Computed values

indium on the silicon site near the interface of a-SiO<sub>2</sub> on a-InGaZnO<sub>4</sub>, within a-SiO<sub>2</sub>, 5.8 Å beyond interface 2, first shell of 4 O
functional: HISS
remark: one site in one model; shallow levels aren't counted
most stable defect charge state with the Fermi energy at the amorphous InGaZnO<sub>4</sub> valence-band edge: 2 e
stable charge state at the CBM of amorphous InGaZnO<sub>4</sub>: -1 e